First-principles data

We ran r2SCAN+rVV10 (on a learned potential's structures, which DFT didn't relax again where its forces were small, with any size correction from that potential's own relaxations) on SnV2I6 in R3m (ion: I, by: vacancy, directions: 1) (remark: here with no correction for the supercell's size) and found that its I vacancy migration barrier along the lowest-energy path is 1.75 eV.